Simulation summary

Calculations on the recoil ejection of SiF from the surface of initially clean asymmetric-dimer Si(100)-p(2×2) with F added to a coverage of 1.7 × 10¹⁴ atoms/cm² (kick along the outward normal to the group SiF as a whole, which has 3 Si-Si bonds to the surface and whose Si lies 1.51 Å below the highest atom, 1.18 nm² cell at 0 K) with RPBE on r2SCAN geometries (remark: the same calculation in r2SCAN missed its lab check on differences between elements' cohesive energies) yield a frozen-atom removal energy (to take neutral SiF far away with every atom frozen) of 5.18 eV.